TiI4···CH3OH precursor complex on the gas-phase protolysis pathway to Ti(CH3O)I3 + HI, in the singlet electronic state / ωB97X-D3(BJ) / Ti-I distance (bond that the reaction breaks): 2.58 Å / Ti-I Mayer bond order (bond that the reaction breaks): 1.12 / H-O distance (bond that the reaction breaks): 0.97 Å / H-O Mayer bond order (bond that the reaction breaks): 0.92 / Ti-O distance (bond that the reaction forms): 2.20 Å / Ti-O Mayer bond order (bond that the reaction forms): 0.33